HSE06 run on CaPb2WO6 (#12) finished: Γ-point frequency of the computational cell's topmost phonon branch = 823.2 cm^-1
MACE-MPA-0 (machine-learned potential) run on NbWMo2 (#123) finished: K_0 = 299 GPa
AM05 run on Pd2CuAl (Fmmm) finished: DOS within ~0.4 eV of E_F = 0.251 states/eV per atom
optB86b-vdW run on Zr2RuZn (P4/mmm) finished: DOS within ~0.2 eV of E_F = 0.518 states/eV per atom
HSE06 run on Rh2Ga2Sn (#164) finished: atomic volume = 16.8 Å^3/atom
PET-OMAD-S+D3(BJ) (machine-learned potential) run on KNa2SbS2Se2 (#42) (remark: doubtful: the cell and its end members may not have kept one structure) finished: formation energy referenced to the Fmm2 phases of Na3SbS2Se2 and K3SbS2Se2 = -12.54 meV per atom
PBEsol run on Fe2Mn3Ni (#12), same cell size and shape as Fe2Pd3Ni finished: lowest zone-center optical phonon frequency (negative if imaginary) = 79.72 cm^-1
PET-OMAD-S (machine-learned potential) run on SrCaAg2P2 (P-3m1) finished: atomic volume = 21.3 Å^3/atom
PBEsol run on CuZn2Ge (#25) finished: formation energy per atom = 0.11 eV atom⁻¹
HSE06 run on ZrIn2Ga (#139) (remark: without LO-TO splitting) finished: maximum zone-center phonon frequency (no LO-TO splitting) = 193 cm^-1
HSE06 run on B5N4Sb (#44), same cell size and shape as B5N4As finished: theoretical band gap E_g = 0.00 eV
PET-OMat-S (machine-learned potential) run on Al4N3P (#8) finished: lowest zone-center optical phonon frequency (negative if imaginary) = 149.8 cm^-1
r²SCAN run on Nb2SnS3Se3 (#156) (remark: doubtful: it includes the strain energy of another functional's geometry) finished: formation energy per atom = -0.81 eV atom⁻¹
PBEsol run on tungsten(IV) oxide (WO2) (#225) finished: C44 = 84.07 GPa, polycrystalline Poisson's ratio ν (Hill average) = 0.434
OFR2 run on PdAuIn4 (P4/mmm) (remark: doubtful: it includes the strain energy of another functional's geometry) finished: formation energy per atom = -0.38 eV atom⁻¹
GFN1-xTB (tight binding) run on B2NP (P-4m2) finished: transverse acoustic velocity v_T in polycrystalline form = 7.823 km s⁻¹, Debye temperature (elastic) = 1240 K
r²SCAN run on BaSrBiBr (#166) finished: ρ = 5.023 g/cm³, average distance from each atom to its closest neighbor = 3.326 Å, a = 5.491 Å, lattice constant c = 39.03 Å, average distance from Sr to its 4 nearest neighbors = 3.365 Å
GAM run on yttrium monoaluminate (YAlO3) (#156), ε_biax = -2% in the (0001) plane finished: energy relative to the unstrained structure = 10.57 meV per atom, half-trace of the in-plane stress tensor (compression negative) = -6.403 GPa
rVV10 run on cinnabar (mercury(II) sulfide) (#154), ε_biax = -1.6% in the (11-20) plane finished: theoretical minimum direct energy gap = 1.118 eV; vs measured: unstrained HgS (hexagonal, P3121): band gap 2.0 eV (300 K)
GFN1-xTB (tight binding) run on SiGe (P3m1), at 1.5 GPa finished: atomic volume = 22.7 Å^3/atom
PBEsol run on Zr3Pd4As4 (#121), same cell size and shape as Zr3Pd4Sb4 (remark: without LO-TO splitting) finished: maximum zone-center phonon frequency (no LO-TO splitting) = 192 cm^-1
PBEsol run on Ba3GaO4F (#140) finished: atomic volume = 16.6 Å^3/atom
PET-OMat-S (machine-learned potential) run on Ca4PI5 (#12) finished: isotropic shear modulus μ (Hill approximation) = 11.74 GPa, Hill-averaged Young's modulus = 28.73 GPa, polycrystalline Poisson's ratio ν (Hill average) = 0.223, aggregate compressional wave velocity V_P = 2.973 km s⁻¹, transverse acoustic velocity v_T in polycrystalline form = 1.775 km s⁻¹, Debye temperature (elastic) = 175.8 K
PET-MAD-S 1.6 (machine-learned potential) run on YScCdAg (#99) finished: atomic volume = 22.9 Å^3/atom
GLLB-SC run on tetragonal silicon(IV) sulfide, ε_biax = +0.8% in the (100) plane finished: theoretical minimum direct energy gap = 5.491 eV
PBEsol run on MgSiAsP (I212121) finished: lowest zone-center optical phonon frequency (negative if imaginary) = 90.25 cm^-1
r²SCAN run on LN-type zinc metatitanate, -1.6% [1-100] uniaxial strain finished: static dielectric constant κ = 32.2; vs measured: unstrained ZnTiO3 (R-3): static permittivity 20 (at 1 MHz)
PBEsol+DMFT run on TiAuIn2 (#123), -1.2% [001] uniaxial strain finished: max. long-lived d moment (PM state) = 0.255 Bohr magnetons, largest unscreened (instantaneous) d-shell local moment = 1.712 Bohr magnetons, quasiparticle mass renormalisation = 1.231
PBEsol run on AgCu2SbS4 (#121) finished: K_0 = 75 GPa
r²SCAN run on MgCdSe2 (Cm) finished: ρ = 4.443 g/cm³, average distance from each atom to its closest neighbor = 2.593 Å, a = 15.74 Å, unit-cell parameter b = 4.282 Å, lattice constant c = 7.393 Å, ∠(a, c) of the conventional cell = 117.9 deg
r²SCAN run on TaRhPb (F-43m), on the lattice of TaRhSn finished: average distance from each atom to its closest neighbor = 2.668 Å, mean bond length between the Pb site and its 4 nearest neighbours = 2.668 Å
M06-2X run on K4CdP2 (#166) finished: theoretical band gap E_g = 2.87 eV